At the r2SCAN+rVV10//rev-vdW-DF2 level, the reaction CHNH2* → CHNH* + H* on Al/Sc-terminated Al3Sc(111) (remark: the same calculation in rev-vdW-DF2 missed its lab check) shows an activation barrier from the adsorbed reactant of 1.27 eV.

At the rev-vdW-DF2 level, an ordered monolayer of the silanetriol C11H26O3Si (O-H* + R-Si(OH)3 → O-Si(OH)2R* + H2O, R = undecyl) on α-quartz SiO2(0001) with a surface concentration of geminal silanols of 9.7 × 10¹⁴ cm⁻² (3.25 molecules per nm², 2 per cell) (remark: this kind of calculation missed its lab check; such tilts were far too large; the silanes aren't cross-linked; includes a rearrangement of the surface) shows a mean tilt of the tails from the surface normal of 54 degrees.

At the HISS level, a substitutional fluorine impurity (F_O) in amorphous In-Ga-Zn-O of composition In:Ga:Zn = 5:1:6 (at an O site originally bonded to In at 2.03 Å, Zn at 2.05 Å, In at 2.09 Å, Zn at 2.44 Å, Fermi level at the conduction band minimum, against ½F2 and ½O2) (remark: a learned potential made the glass; not checked against measurements; one site in one model) shows a formation energy (charge +1) of -1.18 eV.

At the r2SCAN with HSE06 band edges level, a N_{O} center in sapphire (Al2O3) (remark: the host's gap may be too narrow; this method missed its lab check) shows a transition level above valence band (+1/0) of 1.40 eV, a transition level below conduction band (+1/0) of 6.71 eV, a transition level above valence band (0/-1) of 3.15 eV and a transition level below conduction band (0/-1) of 4.96 eV.

According to r2SCAN+rVV10, one layer of pseudomorphic Co on Cu(111) (remark: the added element's arrangement is assumed) has a work function of 5.27 eV.

According to a collision-limit estimate on ωB97M-V//PBE0-D3(BJ), the gas-phase reaction CuCp(thf) → CuCp + THF (thf: tetrahydrofuran) (remark: not checked against measurements) has a log10 of an upper bound on the high-pressure rate constant in s⁻¹ (200 °C) of 6.8, a log10 of an upper bound on the high-pressure rate constant in s⁻¹ (300 °C) of 8.8 and a log10 of an upper bound on the high-pressure rate constant in s⁻¹ (400 °C) of 10.2.

At the transition-state theory on ωB97M-V//r2SCAN+rVV10 level, the reaction N-H* + HfCp2Cl2 → N-Hf(C5H5)2Cl* + HCl (HfCp2Cl2 = dichlorobis(cyclopentadienyl)hafnium) on amorphous Si3N4 with 4.3 NH2 and 4.3 NH per nm² (1.16 nm² cell, gas at 10 Pa) (remark: r2SCAN+rVV10 missed its lab check on sticking probabilities; its edge-sharing tetrahedra may be unusually reactive; one patch of a glass that a learned potential made; the adsorbed and transition states count from slightly different forms of the surface; the adsorbed by-product has given its proton to another atom; the slab has a lower form) shows a log10 of the net rate per site in s⁻¹, ignoring competing reactions (150 °C) of -2.8, a log10 of the net rate per site in s⁻¹, ignoring competing reactions (250 °C) of -2.3, a log10 of the net rate per site in s⁻¹, ignoring competing reactions (350 °C) of -2.2 and a log10 of the net rate per site in s⁻¹, ignoring competing reactions (450 °C) of -2.2.

According to RPBE on rescaled rev-vdW-DF2 geometries, an interstitial N atom beneath the TaSi2(10-12) surface with Si termination (1.0 N atoms/nm², most stable site up to 2.15 Å deep) (remark: the same calculation in rev-vdW-DF2 missed its lab check on pure metals) has an absorption energy (N taken from gaseous NH3 minus 3/2 H2, negative if exothermic) of 1.69 eV and an energy relative to N on the surface of 1.79 eV.

At the HSE06 level, a Pd_{Si} center in zinc-blende SiGe (an ordered alloy, in its lowest form at each charge) (remark: the spin is unsure; not checked against measurements) shows a relaxation volume (charge -1, Fermi level at the valence band top) of 0.8 Å³, a relaxation volume (charge -1, Fermi level at the conduction band bottom) of 3.6 Å³, a slope of the formation energy with tensile biaxial strain in the (001) plane (charge -1, Fermi level at the valence band top, minimum over orientations) of -123 meV/%, a slope of the formation energy with tensile biaxial strain in the (001) plane (charge -1, Fermi level at the valence band top, maximum over orientations) of 53 meV/%, a slope of the formation energy with tensile strain under uniaxial stress along [110] (charge -1, Fermi level at the valence band top, minimum over orientations) of -111 meV/% and a slope of the formation energy with tensile strain under uniaxial stress along [110] (charge -1, Fermi level at the valence band top, maximum over orientations) of 26 meV/%.

According to rev-vdW-DF2, single Au atom on free-standing monolayer 1H-TaS2 with a single Ta vacancy (where it lands) (remark: the same calculation in r2SCAN+rVV10 missed its lab check) has a distance from the sheet's mid-plane of 1.91 Å.

According to HSE06, an O vacancy with added N near the interface of amorphous Al2O3 on amorphous InGaZnO4 (0.4 Å into the amorphous Al2O3 from interface 2) (remark: one site in one model; this method missed its lab check) has an isotropic N-14 hyperfine coupling of the atom with the most spin (charge state +2) of 26.9 MHz.

According to B2GP-PLYP-D3(BJ)//ωB97X-D3(BJ), the gas-phase dissociation Se(OH)(OMe) → Se(OMe) + OH (remark: not checked against measurements) has a bond dissociation energy at 0 K of 2.80 eV.

According to r2SCAN, Rh (Fm-3m) (under a constant hydrostatic tension of 2 GPa, in tension along [111], other stresses relaxed, stress and strain counted from the hydrostatic state) (remark: run without spin, though a magnetic state lies lower at the highest stress; past the first instability in r2SCAN) has a true tensile stress (at 25% tensile strain) of 37.0 GPa.

At the PBEsol level, NiTe (R-3m) (r2SCAN structure) (remark: without dispersion, so weakly bound layers or chains may lie too far apart) shows a ballistic conductance per area (across the (0001) plane) of 0.513 ×10¹⁵ S/m², a ballistic conductance per area (across the (10-10) plane) of 0.688 ×10¹⁵ S/m², a ballistic conductance per area (across the (11-20) plane) of 0.677 ×10¹⁵ S/m² and a ballistic conductance per area (across the (10-11) plane) of 0.681 ×10¹⁵ S/m².

At the r2SCAN level, an O vacancy near the interface of amorphous HfO2 on amorphous InGaZn4O7 (5.5 Å into the amorphous HfO2 from interface 2, total charge 0, reaction: the O vacancy + H2 → 2 H on its cations) (remark: one path at one site in one model; a route with other bond changes is lower; the H2 is bound to the site; only H's modes are counted, with one too many at the saddle; not checked against measurements) shows a zero-point correction to the forward barrier (with hydrogen) of -0.143 eV, a zero-point correction to the forward barrier (with deuterium) of -0.101 eV, a zero-point correction to the reverse barrier (with hydrogen) of -0.151 eV, a zero-point correction to the reverse barrier (with deuterium) of -0.107 eV, a zero-point correction to the reaction energy (with hydrogen) of 0.008 eV and a zero-point correction to the reaction energy (with deuterium) of 0.006 eV.

According to r2SCAN+rVV10, (cyclopentadienyl)tris(dimethylamido)hafnium adsorbed on a full inhibitor layer of trimethylamine (bound by NMe3 → C3H8N* + ½ H2; 3.4 per nm²), less one molecule per cell, on bare W(110) slab (1.48 nm² cell) (remark: not checked against measurements) has a molecular adsorption energy (negative if bound) of -1.08 eV.

At the ωB97M-V//ωB97X-D3(BJ) level, the gas-phase dissociation ZrCl4(C2H4)⁺ (in loosely held pieces) → ZrCl3(C2H4)⁺ + Cl (remark: not checked against measurements; DFT may falsely share the charge between the ion's pieces) shows a dissociation energy at 0 K of 1.46 eV.

According to harmonic transition-state theory on r2SCAN+rVV10//rev-vdW-DF2, SiHF(ads) → SiF(ads) + H(ads) on Si-terminated NbSi2(10-12) (remark: the same calculation in rev-vdW-DF2 missed its lab check on barriers) has a log10 of the backward rate constant in s⁻¹ (300 °C, per site at unit coverages) of 8.7.

According to TASK, interstitial H near the interface of amorphous HfO2 on amorphous Al2O3 (0.8 Å into the amorphous Al2O3 from interface 2, bonded to 1 O at charge +1, bonded to 2 Hf at charge -1) (remark: one site in one model; not converged with the cell's size; its depth differs with its charge; the same calculation in HSE06 missed its lab check) has a transition level above valence band of amorphous HfO2 (+1/-1) of 2.91 eV.

According to HSE06, one added water molecule (whole or as two hydroxyls) in amorphous In-Ga-Zn oxide (In:Ga:Zn = 2:3:1) (at a site beside a void where it rests at charge 0 as two hydroxyls, with O bonded to Ga at 1.85 Å, Ga at 2.09 Å, and O bonded to Ga at 1.91 Å, Zn at 2.09 Å) (remark: a learned potential made the glass; not checked against measurements, and a related check on crystals missed; one site in one model) has an energy as two hydroxyls less that as the whole molecule of -0.59 eV.

According to transition-state theory on optB88-vdW//r2SCAN+rVV10 (no better than guessing on published processes), the initial uptake of MoCl5 after the inhibitor pyridine (100 Pa; a layer with a one-molecule gap in each cell wherever it stays) on pair of bare Mo(110) and, as its reference, amorphous SiO2 with 4.1 OH/nm² (precursor at 10 Pa) (remark: r2SCAN+rVV10 missed its lab check on sticking probabilities; first steps on ideal surfaces, not a film's selectivity; one patch of a glass that a learned potential made; the slab has a lower form; this approach missed its lab check on selectivity; uptake on Mo(110) may be too high; uptake on SiO2 may be too low) has a log10 of the uptake rate on Mo(110) over that on SiO2 (250 °C) of 0.0 and a log10 of the uptake rate on Mo(110) over that on SiO2 (400 °C) of 0.3.

According to harmonic transition-state theory on RPBE//rev-vdW-DF2, CHCHC* → CHC* + CH* on Ru(0001) has a log10 of the forward rate constant in s⁻¹ (200 °C) of 4.1, a log10 of the forward rate constant in s⁻¹ (300 °C) of 5.8, a log10 of the forward rate constant in s⁻¹ (400 °C) of 6.9 and a log10 of the backward rate constant in s⁻¹ (300 °C, per site at unit coverages) of 2.5.

At the PBEsol (partly with r2SCAN force constants) + T-matrix and Boltzmann transport level, a C_{O} center in rutile GeO2 (neutral, 1e20 defects/cm³) (remark: the same calculation in r2SCAN missed its lab check; the change in the bonds probably reaches beyond the atoms calculated) shows a mean phonon-defect scattering rate from the mass change alone (1.5 THz) of 0.00056 ns⁻¹, a mean phonon-defect scattering rate from the mass change alone (2 THz) of 0.0017 ns⁻¹, a mean phonon-defect scattering rate from the mass change alone (3 THz) of 0.0076 ns⁻¹, a mean phonon-defect scattering rate from the mass change alone (4 THz) of 0.020 ns⁻¹, a mean phonon-defect scattering rate from the mass change alone (6 THz) of 0.28 ns⁻¹ and a mean phonon-defect scattering rate from the mass change alone (8 THz) of 1.3 ns⁻¹.

At the PBEsol level, a single copper adatom on Ta(110) whose surface layer is a quarter Co (remark: the same calculation in r2SCAN+rVV10 missed its lab check on metal adatoms; the added element's arrangement is assumed) shows an adsorption energy from the free atom (negative if bound) of -3.985 eV.

According to r2SCAN, interstitial copper (Cu_{i}) diffusion in Zr (P63/mmc) (remark: this method missed its lab check; a lower path may be missing) has an energy of the highest saddle above the substitutional guest of 1.22 eV.

At the LAK on r2SCAN geometries level, an O atom (bonded to 1 Ga and 2 Zn; to 1 In, 1 Ga and 1 Zn without the defect; 3.96 Å from the defect) at an O vacancy (charge +2; the missing O was bonded to 1 In, 1 Ga and 2 Zn; nearest metals Ga at 1.9 Å, In at 2.4 Å, Zn at 2.4 Å, Zn at 2.9 Å and Zn at 3.0 Å) in amorphous In-Ga-Zn-O (In:Ga:Zn = 3:1:2) (remark: such values missed their lab check; a learned potential made the glass; includes a lasting rearrangement of the glass) shows a quadrupole coupling C_Q of ¹⁷O of 3.27 MHz.

At the ωB97M-V//r2SCAN+rVV10 level, the reaction Hf* + 4 F* + 3 CH3OH(g) → Hf vacancy + HfF(OCH3)3(g) + 3 HF(g) at a top Hf atom (originally bonded to 6 F) on HfF4(100) (1.52 nm² cell) (remark: r2SCAN+rVV10 missed its lab check on which materials etch) shows an overall reaction energy per atom removed of 4.92 eV.

According to r2SCAN+rVV10, Rh single atom + V_Se(top) in free-standing 1H-MoSe2 monolayer (where it lands from above, in a periodic sheet of 80 atoms) has a highest filled level relative to the vacuum (on the atom's side) of -5.33 eV and a lowest empty level relative to the vacuum (on the atom's side) of -4.77 eV.

According to transition-state theory on HSE06-D3(BJ)//r2SCAN+rVV10, H2 adsorbed on O-MoOF3*-bearing amorphous TiO2 surface with 4.1 OH per nm², made by O-H* + MoOF4 → O-MoOF3* + HF (1.46 nm² cell, gas at 10 Pa) (remark: not checked against measurements; one patch of a glass that a learned potential made; the reference surface relaxed to a lower form) has a log10 of the equilibrium fractional coverage by the intact molecule, ignoring reactions (250 °C) of -8.0.

At the PW6B95-D3(BJ)//ωB97X-D3(BJ) level, the pre-reactive complex for the silylation reaction RuCl2(CO)3 + SiH4 → Ru(SiH3)Cl(CO)3 + HCl in the gas phase (singlet) (remark: not checked against measurements) shows an enthalpy at 298 K relative to the separated reactants of -59.2 kJ/mol.

According to rev-vdW-DF2//r2SCAN+rVV10, the removal of one surface atom as TiF4(g) on TiN(111), with a full layer of O in the places of the next N, after adsorbing 12.9 F per nm² (0.93 nm² cell) (remark: not checked against measurements; a rebuilt layer, which a real surface needn't reach; an upper bound) has a removal energy (at the easiest site found, with any ligands taken from the surface) of 1.61 eV.

At the HSE06 level, oxygen vacancy near the a-Al2O3/a-In3GaZn2O8 interface (2.0 Å into the amorphous Al2O3 from interface 1, at a site bonded to 2 Al + 1 In) (remark: one site in one model) shows a net spin moment (charge state +2) of 0.00 μB and a shortest distance across the vacancy, Al-In (charge state +2) of 3.28 Å.